First-principles data

Within PBEsol on r²SCAN+rVV10 geometries, an unsupported (-111) nanosheet comprising 6 cationic layers of m-Hf0.5Zr0.5O2 (P21/c) (Hf and Zr in alternate planes, with 2 H2O taken up on each face, doped with 1 La for Hf and 1 interstitial H per 44 Å² cell, dopants in the second cation layer at the face with the higher vacuum level before doping) (remark: the same calculation in r2SCAN+rVV10 missed its lab check) is found to have a segregation energy relative to the film center (negative if favorable) of -0.084 eV per La.

an unsupported (001) nanosheet comprising 6 cationic layers of m-HfO2 (P21/c) (2×1 in-plane supercell, bare slab, 1 La replacing Hf plus 1 F replacing O in a 53 Å² cell, dopants in the topmost cation layer) was studied in one-shot HSE06 on r²SCAN+rVV10 orbitals and geometries (remark: the same calculation in r2SCAN+rVV10 missed its lab check), where its segregation energy relative to the film center (negative if favorable) equals -3.033 eV per La.